Mg2PtSi in P63/mmc, (10-10) surface, 11.1 Å film / DFT-PBEsol / mean NN distance: 2.559 Å / slab thickness between the outermost nuclei: 9.890 Å / minimum distance between any two atoms: 2.306 Å
trigonal CuNiS2 in P3m1 / DFT (r2SCAN) / density of states N(E) averaged over approximately EF ± 0.4 eV: 0.474 states/eV per atom
In2GaAl2Sb5 in R3m / PET-OMat-S (machine-learned potential) (remark: without LO-TO splitting) / ω_max(Γ): 307 cm^-1
tetragonal Ba4BiAsSb2O12 in I4/mmm / DFT-PBEsol / D_calc: 7.152 g cm⁻³ / mean NN distance: 2.184 Å / cell parameter a: 5.904 Å / unit cell dimension c: 16.90 Å / mean interatomic distance between bismuth and its 6 nearest neighbouring atoms: 2.281 Å / mean interatomic distance between arsenic and its 6 nearest neighbouring atoms: 1.894 Å